DFT results

1. InGaZnO4 quenched into the amorphous state at 3 K ps⁻¹, Ga atom (bonded to 4 O; 3.10 Å from the defect) at an O vacancy (charge +2; the missing O was bonded to 1 In, 1 Ga and 2 Zn; nearest metals Zn at 2.1 Å, Zn at 2.3 Å, In at 2.5 Å, Zn at 3.0 Å and Ga at 3.1 Å): r2SCAN (remark: not checked against measurements; a learned potential made the glass; includes a lasting rearrangement of the glass; without the cell's charged background, about 0.2 eV higher per unit of positive charge; with the core hole its sign may differ) initial-state Ga 1s core-level shift (CLS) from the mean Ga binding energy in the defect-free film 0.01 eV, initial-state Ga 1s core-level binding energy shift relative to the same atom in the defect-free structure -0.16 eV